Mg2AgInSe4 [I-42m], Si substituting for In, 1 in 5
functional: TM
remark: doubtful: it includes the strain energy of another functional's geometry
substitution energy: 1.77 eV

Ta3TiV2C6 [P3m1], Ge substituting for C (site 2 of 6), 1 in 24
functional: HSE
remark: doubtful: the cells may differ in a second way, such as a distortion that only some of them made, so their differences needn't come from the stated change
substitution energy: 4.25 eV

CoSi<sub>4</sub> [#139], Pd<sub>Co</sub>, 1 in 5
functional: N12
substitution energy: 1.93 eV

selenium monosulfide (SeS) [#19], Sb<sub>Se</sub> (site 2 of 2), 1 in 16
functional: r2SCAN+D3(BJ)
substitution energy: 0.22 eV

wurtzite magnesium selenide [#186], Ge<sub>Se</sub>, 1 in 24
functional: WC
remark: doubtful: it includes the strain energy of another functional's geometry
substitution energy: 4.91 eV

B2 cobalt monosilicide, Fe<sub>Si</sub>, 1 in 16
functional: r²SCAN
substitution energy: -0.60 eV

La<sub>2</sub>NiCuGe<sub>4</sub> [#5], Si<sub>Ge</sub> (site 2 of 4), 1 in 16
functional: r²SCAN
substitution energy: 0.08 eV

ruthenium dioxide (RuO<sub>2</sub>) [#205], Ag<sub>Ru</sub>, 1 in 8
functional: SOGGA
substitution energy: 2.88 eV

Ca<sub>2</sub>Zn<sub>7</sub>In [#21], Cd<sub>Zn</sub> (site 3 of 5), 1 in 21
functional: GGA-PBEsol
substitution energy: -0.04 eV

BeZn3S4 [P-43m], Al substituting for Zn, 1 in 12
functional: HSE
remark: doubtful: it includes the strain energy of another functional's geometry
substitution energy: 1.83 eV

Pd<sub>12</sub>CuIn<sub>3</sub> [#123], Cd<sub>In</sub> (site 1 of 2), 1 in 6
functional: HSE
substitution energy: 0.93 eV

AgZn<sub>2</sub>AlO<sub>4</sub> [#121], F<sub>O</sub>, 1 in 20
functional: SevenNet-0 (machine-learned potential)
substitution energy: -0.37 eV

NaBa3Ru2O9 [P63/mmc], Ir substituting for Ru, 1 in 4
functional: r2SCAN+rVV10
remark: not the ground state; doubtful: it includes the strain energy of another functional's geometry
substitution energy: 0.78 eV

zinc-blende InSb [F-43m], Bi substituting for Sb, 1 in 16
functional: PET-OMAD-S (machine-learned potential)
substitution energy: 0.28 eV

Mg3Zn5O8 [R3m], Sb substituting for Mg (site 3 of 3), 1 in 9
functional: r²SCAN
substitution energy: 6.46 eV

Mg<sub>2</sub>Pb<sub>4</sub>S<sub>3</sub>Se<sub>3</sub> [#1], As<sub>S</sub> (site 2 of 3), 1 in 6
functional: PET-OMat-S (machine-learned potential)
substitution energy: 1.57 eV

Au<sub>4</sub>Ag [#139], In<sub>Ag</sub>, 1 in 5
functional: r2SCAN+SOC
remark: doubtful: it includes the strain energy of another functional's geometry
substitution energy: -0.33 eV

WMoS<sub>2</sub>Te<sub>2</sub> [#11], P<sub>S</sub> (next to 3 W), 1 in 8
functional: r2SCAN+rVV10
substitution energy: 1.58 eV

MgZr<sub>3</sub>N [#221], P<sub>N</sub>, 1 in 8
functional: HSE
substitution energy: 2.16 eV

MgAl<sub>2</sub>Se<sub>4</sub> [#121], Sb<sub>Se</sub>, 1 in 20
functional: HSE
substitution energy: 2.52 eV

ordered Sc<sub>0.8</sub>Al<sub>0.2</sub>N [#87], Ti<sub>Sc</sub>, 1 in 12
functional: PET-MAD-S 1.6 (machine-learned potential)
substitution energy: 0.40 eV

Cu<sub>2</sub>ZnGeTe<sub>4</sub> [#82], Pt<sub>Cu</sub> (site 2 of 2), 1 in 8
functional: r²SCAN
substitution energy: 0.52 eV

RuLaCa2O6 [#7], substitutional Sr on the Ca site (6-fold site), 1 of 8 replaced
functional: GGA-PBEsol
remark: not the ground state
substitution energy: 0.91 eV

Pd<sub>12</sub>AuSn<sub>3</sub> [#123], Pt<sub>Pd</sub> (site 2 of 5), 1 in 24
functional: r²SCAN
substitution energy: 0.09 eV

MnFe2Pt2Ni [P4/mmm], Al substituting for Fe (site 3 of 3), 1 in 16
functional: r2SCAN+rVV10
remark: not the ground state; doubtful: it includes the strain energy of another functional's geometry
substitution energy: -1.48 eV

θ-alumina [#12], Sc<sub>Al</sub> (6-fold site), 1 in 24
functional: HSE
substitution energy: -1.00 eV

HfWSi [#62], Al<sub>W</sub>, 1 in 8
functional: GGA-PBEsol
substitution energy: 0.52 eV

TiNb2Si2 [P4/mbm], Al substituting for Si, 1 in 12
functional: rev-vdW-DF2
remark: doubtful: it includes the strain energy of another functional's geometry
substitution energy: 0.92 eV

ordered ZnS<sub>0.25</sub>Te<sub>0.75</sub> [#38], Se<sub>Te</sub> (site 1 of 2), 1 in 12
functional: PET-MAD-S 1.6 (machine-learned potential)
substitution energy: -0.55 eV

iron disilicide (FeSi<sub>2</sub>) [#123], Mo<sub>Si</sub>, 1 in 16
functional: r²SCAN
substitution energy: 1.83 eV

FeMnAl<sub>2</sub> [#123], Ni<sub>Fe</sub>, 1 in 8
functional: MACE-MPA-0 (machine-learned potential)
substitution energy: -0.66 eV

TiNb3CN3 [Pm-3m], S substituting for C, 1 in 4
functional: r²SCAN
substitution energy: 1.17 eV